{"compound": "surface-hydroxylated m-HfO2(-111) (2.3 OH_t and 2.3 OH_br per nm²)", "system": "surface Hf atom (bonded to 6 O, and to N of the adsorbate; 1.8 Å below the adsorbate-free surface's top heavy atom) beside the adsorbed product of the step O-H* + O-Sn(NMe2)3* → (O)2Sn(NMe2)2* + HNMe2 (earlier: Sn(NMe2)4 binds at O-H and loses NMe2 as HNMe2), adsorbate coverage of 0.76 per nm²", "method": "r2SCAN ΔSCF on r2SCAN+rVV10 geometries", "remark": "its lab check passed, but had no case like this; the product may have lower forms; less sure for a transition metal in a compound", "Hf 4f7/2 BE shift from the substrate signal [eV]": 0.06, "Hf 4f7/2 XPS shift due to initial-state effects, measured from the substrate's own peak [eV]": 0.07, "Hf 4f7/2 final-state shift vs. the substrate line [eV]": -0.01}